BaHfS3 (barium hafnium sulfide) [I4/mcm] by r²SCAN => calculated direct gap E_g,dir 1.622 eV
Ca4GeBr4 [P-43m] by PET-OMat-S (machine-learned potential) => formation enthalpy -1.4 eV/atom
B3AlAs2Bi2 [Cm] by GGA-PBE => average of the 4 shortest interatomic distances from the B site 2.286 Å
ordered Ge0.2Si0.8C [I-4m2] by GGA-PBEsol => elastic modulus C33 372.5 GPa, elastic modulus C44 230.0 GPa, Hill-averaged Poisson ratio 0.174, empirical Vickers hardness estimate 26.94 GPa, longitudinal sound speed in the polycrystalline material 10.88 km/s, shear sound speed (polycrystalline) 6.829 km/s
Bi2RuFeO6 (bismuth ruthenium iron oxide) [R3], +2% biaxial strain parallel to (0001) by GGA-PBE => magnetization M 0.6 Bohr magnetons per atom
Na2KPS4 [I-42m] by MACE-MPA-0 (machine-learned potential) => elastic modulus C44 9.93 GPa, Hill-averaged Poisson ratio 0.321, longitudinal sound speed in the polycrystalline material 4.239 km/s, shear sound speed (polycrystalline) 2.178 km/s, Debye temperature derived from elastic moduli 246.1 K
ordered W0.75Mo0.25O3 [Cm], external pressure of 10 GPa by HSE06@PBE => calculated direct gap E_g,dir 2.701 eV
Ge3Si2C [Imm2], external pressure of 15 GPa by GGA-PBEsol => lattice constant a 3.465 Å, b lattice parameter 3.564 Å, unit cell dimension c 15.21 Å, density 5.057 g/cm3, average nearest-neighbor distance 2.114 Å, shortest Si–X distance (X in the first shell) 1.948 Å
PbSiC2 [P-6m2] by rev-vdW-DF2 => Hill-averaged shear modulus G_H 23.48 GPa, E_VRH 62.83 GPa, elastic modulus C11 279.0 GPa, elastic modulus C12 170.2 GPa, elastic modulus C13 7.03 GPa, elastic modulus C33 24.97 GPa
ordered Al0.5In0.5As [P4/mmm] by GGA-PBEsol => density 5.993 g/cm3, average nearest-neighbor distance 2.798 Å, lattice constant a 3.456 Å, unit cell dimension c 6.765 Å, average of the 14 shortest interatomic distances from the Al site 3.053 Å
Sr2CuO4 (strontium copper oxide) [I4/mmm], uniaxial strain ∥ [001]: +3% by vdW-DF (remark: doubtful) => mean density of states in a window of roughly ±0.2 eV centred on E_F 0.627 states/eV per atom
Sn2GeSiO8 [Cmmm], -1.5% biaxial strain in the (010) plane by PBE0@PBE => calculated E_gap 4.4 eV
GaS (gallium sulfide), free-standing 2D crystal by PBE+D4 => IP 6.3 eV
ZrSSe [C2/m] by PET-OMat-S+D3(BJ) (machine-learned potential) (remark: without LO-TO splitting) => highest-frequency Γ mode without LO–TO splitting 314 cm⁻¹
Al3In3NSb5 [P3m1] by PET-MAD-S 1.6 (machine-learned potential) => formation enthalpy 0.0 eV/atom
Ti2CuAl intermetallic [Cmmm] by r²SCAN => calculated E_gap 0.0 eV